DFT results

## ordered Mg<sub>0.4</sub>Cd<sub>0.6</sub>Se (I-4m2, tetragonal), fluorine-for-selenium substitution, Wyckoff 4f, x = 0, y = 0.5, z = 0.65, most favourable chemical potentials for this defect
r2SCAN+rVV10 with HSE06 band edges results
remark: further charges may be stable
midgap formation energy: 1.12 eV

## Ca<sub>2</sub>ZrO<sub>4</sub> (Pbam, orthorhombic), antisite zirconium on the calcium sublattice
r2SCAN with HSE06 band edges results
remark: further charges may be stable
emission FWHM at 300 K for hole capture in charge state +1: 0.65 eV

## SrPdF4 (I4/mcm), (101) surface, ending in F over Sr, from the bulk band edges
HSE06 results
conduction band minimum below the vacuum level: 2.53 eV

## LiBeN (P2<sub>1</sub>/c, monoclinic), aluminum-for-beryllium substitution, at the chemical potential limit most favorable to the defect
r2SCAN with HSE06 band edges results
defect formation energy at the valence band maximum (q = +1): -0.92 eV
defect formation energy at the valence band maximum (q = 0): 2.01 eV
defect formation energy at the valence band maximum (q = -1): 5.44 eV

## monazite-type LaVO<sub>4</sub>, (001) surface plane, top layer O, then 2 O, from the bulk band edges
r2SCAN results
conduction band minimum below the vacuum level: 3.87 eV

## Ba3Fe2O6 (I4/mmm), (101) surface, ending in FeO over O
r2SCAN+U results
calculated forbidden gap width at the crystal surface: 1.89 eV

## wurtzite-stannite Cu<sub>2</sub>ZnSiSe<sub>4</sub>, antisite zinc on the copper sublattice
HSE06 results
(+/0) CTL above the VBM: 1.73 eV
donor ionization energy (+/0): 0.02 eV

## wurtzite AlN (P63mc), Pt on Al's site
DD-RSH-CAM results
acceptor ionization energy (0/−): 3.42 eV
(0/−) CTL below the CBM: 3.05 eV
(−/2−) CTL above the VBM: 4.31 eV
(−/2−) CTL below the CBM: 2.16 eV
(2−/3−) CTL above the VBM: 5.07 eV
(2−/3−) CTL below the CBM: 1.40 eV